KNaAgBr3 (P21/m)
functional: r²SCAN+rVV10
electron mass (along b): 0.42 m_e
electron mass (at 2° from a): 0.57 m_e
electron mass (at 2° from the normal to the ab plane): 0.65 m_e

C7H8N4S (P21)
functional: r²SCAN+rVV10
electron mass (along b): 2.7 m_e
electron mass (along a): 13 m_e

orthorhombic In4Te3 (Pnnm)
functional: r²SCAN+rVV10
electron mass (along a): 0.18 m_e
electron mass (along b): 0.20 m_e
electron mass (along c): 0.20 m_e

β-Si3N4 (P63/m)
functional: DFT (r2SCAN)
electron mass (in the ab plane): 1.5 m_e
electron mass (along c): 0.22 m_e
measured: Si3N4 (amorphous): electron mass 0.5 m_e (film, approximate value)

orthorhombic CaLaAgSe2S (Cmcm)
functional: r²SCAN+rVV10
electron mass (along a): 0.58 m_e
electron mass (along b): 1.5 m_e
electron mass (along c): 1.6 m_e

monoclinic AmTaF7 (P21/m)
functional: DFT (r2SCAN)
electron mass (at 2° from [101]): 6.8 m_e
electron mass (at 20° from [10−1]): 9.5 m_e
electron mass (along b): 20 m_e

triclinic Sr10CoFe4Mo5O30 (P1)
functional: r²SCAN+U
electron mass (at 17° from [1−10]): 2.2 m_e
electron mass (at 11° from [110]): 2.5 m_e
electron mass (at 18° from the normal to the ab plane): 8.4 m_e

tetragonal MgIrTaO6 (P42nm)
functional: DFT (r2SCAN)
electron mass (in the ab plane): 4.0 m_e

triclinic SrBi6O4(PO4)4 (P-1)
functional: DFT (r2SCAN)
electron mass (at 15° from the normal to the ab plane): 0.71 m_e
electron mass (at 16° from [110]): 3.0 m_e
electron mass (at 18° from [1−10]): 15 m_e

orthorhombic InSbO4 (Cmmm)
functional: DFT (r2SCAN)
electron mass (along c): 0.20 m_e
electron mass (along a): 0.22 m_e
electron mass (along b): 0.28 m_e

rhombohedral SrMgTe2 (R-3m)
functional: r²SCAN+rVV10
electron mass (in the ab plane): 0.49 m_e
electron mass (along c): 0.30 m_e

monoclinic K5InBr6 (C2/m)
functional: r²SCAN+rVV10
electron mass (at 4° from a): 0.68 m_e
electron mass (along b): 0.71 m_e
electron mass (at 4° from the normal to the ab plane): 2.1 m_e